First-principles data

formula	functional	remark	result
hexagonal MoS2(0001) on top of tetragonal MnO2(110)	r2SCAN+rVV10 with HSE06 band edges	-	VBO (MoS2 relative to MnO2) 1.11 eV; CBO (MoS2 relative to MnO2) 0.78 eV
rutile-type RuO2(101)/trigonal La2O3(0001) Schottky contact	r2SCAN+rVV10 with HSE06 band edges	this method failed a lab check: a barrier's change between two metals on one substrate	electron barrier height 3.02 eV; hole barrier height 2.26 eV
Mo2B on top of β-Ga2O3(100)	r2SCAN with HSE06 band edges	this method failed its lab check	electron barrier height 0.34 eV; hole barrier height 3.84 eV
P-6m2 InSe(0001) on F-43m GaAs(111)B	r2SCAN+rVV10	-	interface separation energy 0.35 J/m²; shortest interatomic distance across the interface 2.55 angstrom; interface dipole (ID) -0.54 eV
a-Al2O3 covered by crystalline NbZrN2, with 4.5 interfacial O atoms per nm²	DFT (r2SCAN)	a learned potential made the glass	vacuum work function of the separated metal slab 5.617 eV
Sb(0001) on YF3(010) (β-YF3 structure)	r2SCAN+rVV10	this method failed a lab check: a work of adhesion's change between two substrates	work of interfacial separation per unit area 0.24 J/m²; work of adhesion (limited to the metal's work of cohesion) 0.24 J/m²; Young contact angle θY 102 deg
marcasite-type NiSb2(101)/cubic ScPdSb(100)	r2SCAN+rVV10	this method failed a lab check: work of separation	interface separation energy 1.56 J/m²
body-centered cubic W(110)/SnSe(010) [Cmcm]	r2SCAN+rVV10	this method failed a lab check: work of separation	interface separation energy 2.01 J/m²